Calculated properties

According to harmonic transition-state theory on optB88-vdW//rev-vdW-DF2, the surface reaction TaCl5* → TaCl4* + Cl* on aluminum-terminated Al3Ta(110) precovered with 5.0 C2H5/nm² (1.4 nm² of surface per periodic cell) (remark: the same calculation in rev-vdW-DF2 missed its lab check on clean surfaces' barriers; the layer rearranges into a higher form than its reference, and a lower one may exist; no saddle was found on the path; may be too fast, as any rise to the separated fragments isn't counted) has a log10 of the rate constant of the forward reaction in s⁻¹ at 200 °C of 4.4, a log10 of the rate constant of the forward reaction in s⁻¹ at 300 °C of 6.2, a log10 of the rate constant of the forward reaction in s⁻¹ at 400 °C of 7.4 and a log10(sr) at 300 °C, with sr the reactive sticking coefficient without blocking by the layer of -5.7. According to harmonic transition-state theory on optB88-vdW//rev-vdW-DF2, HCOOH* → CHOH* + O* on acac-precovered Rh(111) (1.9 acac/nm²) (1.57 nm² cell, acac: acetylacetonate) (remark: the same calculation in rev-vdW-DF2 missed its lab check on clean surfaces' barriers; the barrier may be too high, as the path starts above the reactants' lowest state) has a log10 of the rate constant of the forward reaction in s⁻¹ at 200 °C of 0.6, a log10 of the rate constant of the forward reaction in s⁻¹ at 300 °C of 2.6, a log10 of the rate constant of the forward reaction in s⁻¹ at 400 °C of 4.1, a log10 of the reverse rate constant in s⁻¹ at 300 °C, per site at unit coverages of 5.6 and a log10(sr) at 300 °C, with sr the reactive sticking coefficient without blocking by the layer of -6.7. According to harmonic transition-state theory on r2SCAN+rVV10//rev-vdW-DF2, HCOOH* dissociation to HCOO* + H* on F/Ir(211) with 12.8 F atoms/nm² (1.09 nm² of surface per periodic cell) (remark: the same calculation in rev-vdW-DF2 missed its lab check on clean surfaces' barriers; the barrier may be too high, as the path starts above the reactants' lowest state; the layer rearranges into a higher form than its reference, and a lower one may exist) has a log10 of the rate constant of the forward reaction in s⁻¹ at 200 °C of -2.2, a log10 of the rate constant of the forward reaction in s⁻¹ at 300 °C of 0.4, a log10 of the rate constant of the forward reaction in s⁻¹ at 400 °C of 2.3, a log10 of the reverse rate constant in s⁻¹ at 300 °C, per site at unit coverages of 3.3 and a log10(sr) at 300 °C, with sr the reactive sticking coefficient without blocking by the layer of -5.3. According to harmonic transition-state theory on RPBE//rev-vdW-DF2, the dissociation of adsorbed CH3CH2I into adsorbed C2H5 and I on Ru(0001) at an EtCp precoverage of 1.9 nm⁻² (1.59 nm² of surface per periodic cell) (remark: further bonds break past the saddle) has a log10 of the rate constant of the forward reaction in s⁻¹ at 200 °C of 11.9, a log10 of the rate constant of the forward reaction in s⁻¹ at 300 °C of 12.1, a log10 of the rate constant of the forward reaction in s⁻¹ at 400 °C of 12.2 and a log10 of the reverse rate constant in s⁻¹ at 300 °C, per site at unit coverages of 7.6. At the harmonic transition-state theory on RPBE//rev-vdW-DF2 level, the decomposition of SiCl4* to SiCl3* + Cl* over Ni/Si-terminated NiSi(111) in the presence of coadsorbed CH2CHCH2 (1.7 nm⁻²) (1.16 nm² of surface per periodic cell) (remark: DFT didn't follow the whole path; may be too fast, as any rise to the separated fragments isn't counted; the reactant is unbound in this method, so this means little) shows a log10 of the rate constant of the forward reaction in s⁻¹ at 200 °C of 3.5, a log10 of the rate constant of the forward reaction in s⁻¹ at 300 °C of 5.0 and a log10 of the rate constant of the forward reaction in s⁻¹ at 400 °C of 6.1. At the harmonic transition-state theory on r2SCAN+rVV10//rev-vdW-DF2 level, the step CO2* → CO* + O* on CO-precovered CoAl(110) (Al/Co termination, 6.6 CO nm⁻²) (0.91 nm² of surface per periodic cell) (remark: the same calculation in rev-vdW-DF2 missed its lab check on clean surfaces' barriers; the layer rearranges into a higher form than its reference, and a lower one may exist; the slab's lower magnetic state isn't used) shows a log10 of the rate constant of the forward reaction in s⁻¹ at 200 °C of 10.8, a log10 of the rate constant of the forward reaction in s⁻¹ at 300 °C of 11.3 and a log10 of the rate constant of the forward reaction in s⁻¹ at 400 °C of 11.6. According to harmonic transition-state theory on optB88-vdW//rev-vdW-DF2, the reaction Al(N(CH3)2)3Cl* → Al(N(CH3)2)2Cl* + N(CH3)2* on Al-terminated NiAl(100) (remark: the same calculation in rev-vdW-DF2 missed its lab check on barriers) has a log10 of the rate constant of the forward reaction in s⁻¹ at 200 °C of 5.8, a log10 of the rate constant of the forward reaction in s⁻¹ at 300 °C of 7.1, a log10 of the rate constant of the forward reaction in s⁻¹ at 400 °C of 8.0 and a log10 of the reverse rate constant in s⁻¹ at 300 °C, per site at unit coverages of -0.5. At the harmonic transition-state theory on optB88-vdW//rev-vdW-DF2 level, the reaction SiH2I2* → SiH2I* + I* on Ru/Si-terminated CsCl-type RuSi(110) precovered with 12.3 O per nm² (0.97 nm² cell) (remark: the same calculation in rev-vdW-DF2 missed its lab check on clean surfaces' barriers; the surface itself rearranges; the layer rearranges into a lower form than its reference; it may split as it lands; the layer has a lower arrangement that the search missed; counts from the reactant's rearranged layer; the search may have missed a lower arrangement of the layer; may include a further rebuilding of the surface) shows a log10 of the rate constant of the forward reaction in s⁻¹ at 200 °C of -3.2, a log10 of the rate constant of the forward reaction in s⁻¹ at 300 °C of -0.3 and a log10 of the rate constant of the forward reaction in s⁻¹ at 400 °C of 1.6. According to harmonic transition-state theory on RPBE//rev-vdW-DF2, the reaction MoH2(cyclo[CCHCHCHCH])(Cp)* → MoH2(Cp)* + cyclo[CCHCHCHCH]* on Mo(321) (remark: an adsorbate's ring lies on the surface, and has nearly left its metal) has a log10 of the rate constant of the forward reaction in s⁻¹ at 200 °C of 10.0, a log10 of the rate constant of the forward reaction in s⁻¹ at 300 °C of 10.5 and a log10 of the rate constant of the forward reaction in s⁻¹ at 400 °C of 10.9. According to harmonic transition-state theory on rev-vdW-DF2, the SiCl4* → SiCl3* + Cl* elementary reaction on Si-terminated CoSi2 ((111) facet) with 3.4 cyclopentadienyl groups per nm² preadsorbed (1.49 nm² of surface per periodic cell) (remark: this method missed its lab check on clean surfaces' barriers; the barrier may be too high, as the path starts above the reactants' lowest state; the surface itself rearranges; the layer rearranges into a higher form than its reference, and a lower one may exist; the search may have missed a lower arrangement of the layer; the barrier may be too low, as DFT didn't follow the whole path; may be too fast, as any rise to the separated fragments isn't counted) has a log10 of the rate constant of the forward reaction in s⁻¹ at 200 °C of -3.7, a log10 of the rate constant of the forward reaction in s⁻¹ at 300 °C of -0.7, a log10 of the rate constant of the forward reaction in s⁻¹ at 400 °C of 1.4 and a log10(sr) at 300 °C, with sr the reactive sticking coefficient without blocking by the layer of -13.1. According to harmonic transition-state theory on RPBE//rev-vdW-DF2, decomposition of Mo(CO)6* to Mo(CO)5* + CO* on t-MoSi2(112) with Si termination and a precoverage of 3.6 N(CH3)2/nm² (1.65 nm² of surface per periodic cell) (remark: may be too fast, as any rise to the separated fragments isn't counted; the reactant is unbound in this method, so this means little) has a log10 of the rate constant of the forward reaction in s⁻¹ at 200 °C of -36.2, a log10 of the rate constant of the forward reaction in s⁻¹ at 300 °C of -28.3 and a log10 of the rate constant of the forward reaction in s⁻¹ at 400 °C of -22.8. At the harmonic transition-state theory on RPBE//rev-vdW-DF2 level, the reaction Co(Me-amd)2* → Co(Me-amd)* + Me-amd* on Co/Si-terminated CoSi(100) precovered with 2.6 N(CH3)2 per nm² (1.56 nm² cell, Me-amd: N,N'-dimethylacetamidinate) (remark: a lower path may have been missed; DFT didn't follow the whole path; may be too fast, as any rise to the separated fragments isn't counted; the reactant is unbound in this method, so this means little) shows a log10 of the rate constant of the forward reaction in s⁻¹ at 200 °C of 8.3, a log10 of the rate constant of the forward reaction in s⁻¹ at 300 °C of 9.3 and a log10 of the rate constant of the forward reaction in s⁻¹ at 400 °C of 10.0. According to harmonic transition-state theory on r2SCAN+rVV10//rev-vdW-DF2, the surface reaction CH3CCH* → CH2CCH* + H* over η2-CuAl(001) (Al/Cu termination, b < c < a setting) (remark: the same calculation in rev-vdW-DF2 missed its lab check on barriers; the barrier may be too low, as DFT didn't follow the whole path) has a log10 of the rate constant of the forward reaction in s⁻¹ at 200 °C of -0.1, a log10 of the rate constant of the forward reaction in s⁻¹ at 300 °C of 2.0, a log10 of the rate constant of the forward reaction in s⁻¹ at 400 °C of 3.6, a log10 of the reverse rate constant in s⁻¹ at 300 °C, per site at unit coverages of 3.9 and a log10 of the reactive sticking coefficient at 300 °C of 0.0. According to harmonic transition-state theory on rev-vdW-DF2, splitting of CH2C(CH)CH* into CH2CCH* + CH* on the mixed aluminum/ruthenium-terminated RuAl(110) surface (remark: this method missed its lab check on barriers) has a log10 of the rate constant of the forward reaction in s⁻¹ at 200 °C of 10.7, a log10 of the rate constant of the forward reaction in s⁻¹ at 300 °C of 11.2, a log10 of the rate constant of the forward reaction in s⁻¹ at 400 °C of 11.5 and a log10 of the reverse rate constant in s⁻¹ at 300 °C, per site at unit coverages of 3.7. According to harmonic transition-state theory on optB88-vdW//rev-vdW-DF2, the reaction SiH3CH3* → CH3* + SiH3* on Si-terminated PtSi(011) (axes b < a < c) precovered with 15.8 Si per nm² (1.58 nm² of surface per periodic cell) (remark: the same calculation in rev-vdW-DF2 missed its lab check on clean surfaces' barriers; the search may have missed a lower arrangement of the layer) has a log10 of the rate constant of the forward reaction in s⁻¹ at 200 °C of -7.6, a log10 of the rate constant of the forward reaction in s⁻¹ at 300 °C of -4.2, a log10 of the rate constant of the forward reaction in s⁻¹ at 400 °C of -1.8 and a log10 of the reactive sticking coefficient at 300 °C of -15.7. According to harmonic transition-state theory on r2SCAN+rVV10//rev-vdW-DF2, the reaction Nb(Cp)* → Nb(cyclo[CCHCHCHCH])* + H* on Si-terminated NbSi2(10-12) precovered with 15.6 Si per nm² (1.53 nm² of surface per periodic cell) (remark: the same calculation in rev-vdW-DF2 missed its lab check on clean surfaces' barriers; the surface itself rearranges; the layer rearranges into a lower form than its reference; an adsorbed state may be short-lived; the layer has a lower arrangement that the search missed; the saddle has no imaginary mode on a rigid slab; counts from the reactant's rearranged layer; the layer is metastable; the barrier may be too low, as DFT didn't follow the whole path; the saddle is mainly another motion than the bond's breaking; may be too fast, as any rise to the separated fragments isn't counted) has a log10 of the rate constant of the forward reaction in s⁻¹ at 200 °C of -5.4, a log10 of the rate constant of the forward reaction in s⁻¹ at 300 °C of -2.4 and a log10 of the rate constant of the forward reaction in s⁻¹ at 400 °C of -0.2. According to harmonic transition-state theory on RPBE//rev-vdW-DF2, the reaction Hf(N(CH3)2)3(NH2)(Cp)* → Hf(HN(CH3)2)(N(CH3)2)2Cp(NH)* on Hf/N-terminated HfN(100) (remark: a much lower path may exist) has a log10 of the rate constant of the forward reaction in s⁻¹ at 200 °C of 4.4, a log10 of the rate constant of the forward reaction in s⁻¹ at 300 °C of 6.1, a log10 of the rate constant of the forward reaction in s⁻¹ at 400 °C of 7.3 and a base-10 logarithm of the reverse reaction rate constant in s⁻¹ at 300 °C of 1.2. At the harmonic transition-state theory on RPBE//rev-vdW-DF2 level, the reaction HfCp2Cl2* + SiCl3* → HfCp2Cl* + SiCl4* on Si-terminated HfSi(210) (axes b < c < a) (remark: only an estimate, as no saddle converged; further bonds break past the saddle) shows a log10(kf/s⁻¹) at 200 °C, per site at unit coverages of -9.9, a log10(kf/s⁻¹) at 300 °C, per site at unit coverages of -5.8 and a log10(kf/s⁻¹) at 400 °C, per site at unit coverages of -2.9. At the harmonic transition-state theory on rev-vdW-DF2 level, the reaction Si3H8* → SiH3SiH2* + SiH3* on Ni-terminated δ-Ni2Si(100) (axes b < a < c) precovered with 2.9 PF3 per nm² (1.05 nm² of surface per periodic cell) (remark: this method missed its lab check on clean surfaces' barriers; the layer rearranges into a higher form than its reference, and a lower one may exist; an adsorbate has partly split; it may split as it lands; the barrier may be too low, as DFT didn't follow the whole path) shows a log10 of the rate constant of the forward reaction in s⁻¹ at 200 °C of 9.1, a log10 of the rate constant of the forward reaction in s⁻¹ at 300 °C of 9.7 and a log10 of the rate constant of the forward reaction in s⁻¹ at 400 °C of 10.1. At the harmonic transition-state theory on RPBE//rev-vdW-DF2 level, CH3C(CH2)CH3* dissociation to CH3C(CH)CH3* + H* on the (110) face of Al-terminated D0₂₃ (ZrAl3-type) ZrAl3 shows a log10 of the rate constant of the forward reaction in s⁻¹ at 200 °C of -2.0, a log10 of the rate constant of the forward reaction in s⁻¹ at 300 °C of 0.6, a log10 of the rate constant of the forward reaction in s⁻¹ at 400 °C of 2.5, a log10 of the reverse rate constant in s⁻¹ at 300 °C, per site at unit coverages of -1.2 and a log10 of the reactive sticking coefficient at 300 °C of -16.5. At the harmonic transition-state theory on r2SCAN+rVV10//rev-vdW-DF2 level, the reaction Ni(tmeda)Cl2* → Ni(tmeda)Cl* + Cl* on Al-terminated Ni2Al3(10-11) (tmeda: tetramethylethylenediamine) (remark: the same calculation in rev-vdW-DF2 missed its lab check on barriers; may be bound too weakly, as this method favours another spin; it probably has a faster way to split) shows a log10 of the rate constant of the forward reaction in s⁻¹ at 200 °C of 11.9, a log10 of the rate constant of the forward reaction in s⁻¹ at 300 °C of 12.0, a log10 of the rate constant of the forward reaction in s⁻¹ at 400 °C of 12.1, a log10 of the reverse rate constant in s⁻¹ at 300 °C, per site at unit coverages of 6.4 and a log10 of the reactive sticking coefficient at 300 °C of 0.0. According to harmonic transition-state theory on optB88-vdW//rev-vdW-DF2, the surface reaction CH2CCHNH2* → CH2CCHNH* + H* over θ-CuAl2(101) (Al/Cu termination) (remark: the same calculation in rev-vdW-DF2 missed its lab check on barriers) has a log10 of the rate constant of the forward reaction in s⁻¹ at 200 °C of 6.3, a log10 of the rate constant of the forward reaction in s⁻¹ at 300 °C of 7.5, a log10 of the rate constant of the forward reaction in s⁻¹ at 400 °C of 8.3, a log10 of the reverse rate constant in s⁻¹ at 300 °C, per site at unit coverages of 2.5 and a log10 of the reactive sticking coefficient at 300 °C of 0.0. At the harmonic transition-state theory on r2SCAN+rVV10//rev-vdW-DF2 level, MoF5* → MoF4* + F* on Cl-precovered, Si-terminated Mo3Si(110) (7.4 Cl/nm²) (1.35 nm² of surface per periodic cell) (remark: the same calculation in rev-vdW-DF2 missed its lab check on clean surfaces' barriers; the layer rearranges into a higher form than its reference, and a lower one may exist; it may split as it lands; the saddle has no imaginary mode on a rigid slab; may be too fast, as any rise to the separated fragments isn't counted) shows a log10 of the rate constant of the forward reaction in s⁻¹ at 200 °C of 6.5, a log10 of the rate constant of the forward reaction in s⁻¹ at 300 °C of 7.7 and a log10 of the rate constant of the forward reaction in s⁻¹ at 400 °C of 8.5. At the harmonic transition-state theory on optB88-vdW//rev-vdW-DF2 level, NH3* + I* → NH2* + HI* on Ti5Si3(0001) (Si/Ti termination) (remark: the same calculation in rev-vdW-DF2 missed its lab check on barriers; the program warned about an electronic state; the saddle has no imaginary mode on a rigid slab; the barrier may be too low, as DFT didn't follow the whole path; a much lower path may exist) shows a log10(kf/s⁻¹) at 200 °C, per site at unit coverages of -11.3, a log10(kf/s⁻¹) at 300 °C, per site at unit coverages of -7.1, a log10(kf/s⁻¹) at 400 °C, per site at unit coverages of -4.2 and a log10 of the reverse rate constant in s⁻¹ at 300 °C, per site at unit coverages of 6.9. At the harmonic transition-state theory on r2SCAN+rVV10//rev-vdW-DF2 level, the decomposition CH3OH* → CH3* + OH* on Si/Ti-terminated C54-structured TiSi2(131) (axes a < b < c) (remark: the same calculation in rev-vdW-DF2 missed its lab check on barriers) shows a log10 of the rate constant of the forward reaction in s⁻¹ at 200 °C of 1.7, a log10 of the rate constant of the forward reaction in s⁻¹ at 300 °C of 3.9, a log10 of the rate constant of the forward reaction in s⁻¹ at 400 °C of 5.5, a log10 of the reverse rate constant in s⁻¹ at 300 °C, per site at unit coverages of -8.7 and a log10 of the reactive sticking coefficient at 300 °C of -0.3. According to harmonic transition-state theory on optB88-vdW//rev-vdW-DF2, the reaction Ni(CH2CHCH2)(Cp)* + H* → Ni(Cp)* + CH3CHCH2* on Si-terminated NiSi2(111) precovered with 5.2 H per nm² (1.15 nm² of surface per periodic cell) (remark: the same calculation in rev-vdW-DF2 missed its lab check on clean surfaces' barriers; the barrier may be too high, as the path starts above the reactants' lowest state; a lower path, on which other bonds change too, may exist; the path may rise further; only an estimate, as no saddle converged; may be too fast, as any rise to the separated fragments isn't counted) has a log10(kf/s⁻¹) at 200 °C, per site at unit coverages of -5.3, a log10(kf/s⁻¹) at 300 °C, per site at unit coverages of -2.0 and a log10(kf/s⁻¹) at 400 °C, per site at unit coverages of 0.3. According to harmonic transition-state theory on rev-vdW-DF2, Cp abstraction from adsorbed AlCpCl2, giving adsorbed AlCl2 and adsorbed Cp, on Al/Ir-terminated IrAl(110) (remark: this method missed its lab check on barriers; an adsorbate's ring lies on the surface, and has nearly left its metal) has a log10 of the rate constant of the forward reaction in s⁻¹ at 200 °C of 5.2, a log10 of the rate constant of the forward reaction in s⁻¹ at 300 °C of 6.9 and a log10 of the rate constant of the forward reaction in s⁻¹ at 400 °C of 8.1. According to harmonic transition-state theory on rev-vdW-DF2, the reaction Cu(P(CH3)3)(acac)* + O* → Cu(P(CH3)3)* + CH3C(O)2CHC(CH3)O* on Cu(111) (acac: acetylacetonate) (remark: this method missed its lab check on barriers; the saddle is only one stage's, and another may be higher; DFT didn't follow the whole path) has a log10(kf/s⁻¹) at 200 °C, per site at unit coverages of 2.8, a log10(kf/s⁻¹) at 300 °C, per site at unit coverages of 4.2, a log10(kf/s⁻¹) at 400 °C, per site at unit coverages of 5.2 and a log10 of the reverse rate constant in s⁻¹ at 300 °C, per site at unit coverages of 11.2. According to harmonic transition-state theory on optB88-vdW//rev-vdW-DF2, the reaction TaH(NH2)Cp2* + H* → Ta(NH2)Cp2* + H2* on N-terminated ε-TaN(10-11) (remark: the same calculation in rev-vdW-DF2 missed its lab check on barriers; an adsorbate's ring lies on the surface, and has nearly left its metal; the path's real top is probably higher; only an estimate, as no saddle converged; a reactant or product has no intact minimum) has a log10(kf/s⁻¹) at 200 °C, per site at unit coverages of -2.4, a log10(kf/s⁻¹) at 300 °C, per site at unit coverages of 0.5 and a log10(kf/s⁻¹) at 400 °C, per site at unit coverages of 2.5.